amorphous InGaZnO4 of low density (5.24 g/cm³), 8 O atoms (those within 4 Å of the defect) at an O vacancy (charge 0; the missing O was bonded to 2 Ga and 1 Zn; nearest metals Ga at 1.7 Å, Ga at 1.8 Å, Zn at 1.9 Å, Zn at 2.9 Å and Zn at 3.6 Å); r2SCAN (remark: not checked against measurements; a learned potential made the glass); initial-state ⟨EB(defect) − EB(no defect)⟩ for the O 1s level of the same atoms 0.05 eV